Calculated properties

Nb, (110) facet, 18.7 Å film | r2SCAN meta-GGA (remark: doubtful: it includes the strain energy of another functional's geometry) | surface energy σ: 2.21 J/m2 [experiment: Nb (Im-3m): mean surface energy 2.1 J/m² (high temperature, printed temperature unit doubtful)]
tetragonal BaTiO3 (#99) | DFT (PBEsol) | length of lattice vector a: 3.968 Å | lattice parameter c: 4.070 Å | volumetric mass density: 6.045 g/cc | mean nearest-neighbor separation: 2.089 Å | avg. distance from Ba to its 12 NNs: 2.831 Å [experiment: a = 4, c = 4.03 Å (tetragonal perovskite (E2_1)), density 6.017 g/cm³]